DFT (r2SCAN) predicts that scheelite-type BaMoO4 in I4_1/a has a conduction-band effective mass of 3.27 m_e.
DFT (r2SCAN) predicts that SrCa2Pt in Cmcm has a volume of 33 A^3/atom.